Simulation summary

TcZn2CdMg12Te16 (No. 121); r2SCAN+rVV10; shear modulus: 13 GPa; Young's modulus: 36 GPa
ordered GeSe0.25S0.75 (No. 2); r2SCAN+rVV10; volume: 21.8 Å³ per atom
TiCoP (Pnma); r2SCAN; magnetic moment: 0.00 μB per atom
Al3O4(OH) (Cc); HSE06; calculated least direct gap: 7.91 eV
Ti4GaTlO10 (No. 87); r2SCAN; volume: 12.0 Å³ per atom
Zn3IO5F3 (Cmmm), (010) surface; band alignment in G0W0 (on r2SCAN's bands); ionisation energy by G0W0: 9.62 eV; electron affinity by G0W0 at the most stable face: 6.65 eV
Al4Ge3O12 (No. 23); r2SCAN; formation energy: -2.56 eV per atom
TlGeAsO6 (No. 163), wavelength: 589; HSE06 with independent particles, at long wavelengths; long-wave refractive index by independent particles on HSE06's bands: 2.01; long-wave birefringence by independent particles on HSE06's bands: 0.002
SiC (P63); HSE06; formation energy: -0.19 eV per atom; vs measured: SiC (phase not stated): formation enthalpy = -65 kJ/mol (298 K)
Na3YI2Br4 (P21/c), (010) surface; r2SCAN; surface energy: 0.16 J/m²
Ir2TaMg2 (No. 139); r2SCAN; density: 12.12 g/cm³; energy above competing phases: 20 meV/atom; cohesive energy: 5.66 eV/atom; states at Fermi level: 0.42 per eV per atom
Ni2ZrEr2 (No. 148); r2SCAN; density: 8.93 g/cm³; energy above competing phases: 45 meV/atom; states at Fermi level: 1.05 per eV per atom
CaCuGa (Pnma); r2SCAN; volume: 19.3 Å³ per atom
Zn7Cu4PdRh4Ge2 (No. 123); r2SCAN; magnetic moment: 0.00 μB per atom
InNaN (No. 194); r2SCAN; magnetic moment: 0.00 μB per atom
Fe2YO5 (No. 14), element: O; r2SCAN+U; energy of a vacancy of O in a face: 0.53 eV